Simulation summary

At the DFT-PBEsol level, CrB-type manganese monoboride (+0.8% biaxial strain in the (010) plane) shows a longest Mn bond length in the first coordination shell of 2.163 angstrom and a lattice strain perpendicular to the (010) planes of -0.461 %. According to DFT-PBEsol, SmFe2C2 in No. 139 has a mean atomic volume of 11.5 Å³ per atom. At the AM05 level, LaAlF<sub>6</sub> in Fm-3m, no. 225 (+2% uniaxial strain along [110]) shows a mean atomic volume of 18.0 Å³ per atom. At the DFT-HSE06 level, Ta<sub>4</sub>Si<sub>3</sub>P in R-3m, no. 166 shows a density of states N(E) averaged over approximately E<sub>F</sub> ± 0.2 eV of 0.266 states/eV per atom. At the DFT-PBEsol level, CoPtPd<sub>6</sub>Si<sub>8</sub> in Pm, no. 6 (on the lattice of CoPtNi6Si8) shows a calculated bandgap of 0.00 eV. At the DFT-r2SCAN level, Ru<sub>7</sub>Al<sub>3</sub> in C2/m, no. 12 shows a mean first-shell distance at the Al site of 2.745 angstrom. At the PET-OMat-S (machine-learned potential) level, SnO2 in Fd-3m (+4.5% shear strain between [110] and [001]) shows a strain energy of 6.298 meV atom⁻¹ and a shear stress of 2.906 GPa. At the DFT-HSE06 level, cubic magnesium germanide (+2% uniaxial strain along [001], other dimensions held) shows a strong optical absorption onset E<sub>onset</sub> at 10 μm⁻¹ of 2.192 eV, an optical reflectivity at a wavelength of 589 nm of 43.86 %, a refractive index n (λ = 589 nm) of 4.907, a 589 nm extinction coefficient of 0.260, a refractive index n (λ = 193 nm) of 0.662 and a 193 nm extinction coefficient of 2.309. In experiments on unstrained Mg2Ge (Fm-3m), the refractive index is 3.9 (at 550 nm, approximate value). According to SevenNet-l3i5 (machine-learned potential), Lu in P63/mmc (+1.5% uniaxial strain along [11-20], other dimensions held) has a strain energy of 1.242 meV atom⁻¹ and a σ<sub>uniaxial</sub> (tensile > 0) of 0.884 GPa. At the r2SCAN+rVV10 level, CsPb2F5 in I4/mmm shows a CBM effective mass of 0.42 mₑ. According to DFT-PBEsol, Co6NiTa2Sn2 in P3m1 has a mean atomic volume of 13.4 Å³ per atom. According to DFT-HSE06, Cs<sub>4</sub>Mg<sub>2</sub>Cd<sub>2</sub>BiSb<sub>3</sub> in Fmm2, no. 42 (at 1.5 GPa) has an a of 9.735 angstrom, a unit cell dimension b of 9.741 angstrom, a lattice constant c of 17.68 angstrom, a crystal density of 5.465 g/cm3, a mean NN distance of 3.208 angstrom and a mean Bi-site bond distance (CN = 4) of 2.989 angstrom. At the WC level, Sc4AsSe3 in Cmmm (+3% uniaxial strain along [010]) shows a calculated bandgap of 0.00 eV. According to MACE-MPA-0 (machine-learned potential), HgCd6Te7 in I-4m2 has a lowest q = 0 optical phonon frequency ν<sub>opt</sub> (minus sign if imaginary) of 21.28 cm-1. At the r2SCAN+D3(BJ) level, selenium monosulfide in P1, no. 1 (at 1.5 GPa) (remark: doubtful) shows a harmonic mean of the directional hole effective masses of 0.423 mₑ. According to WC, TeSe3O in P1 (+1.5% biaxial strain in the (001) plane) has a calculated E<sub>g</sub>^dir of 1.144 eV.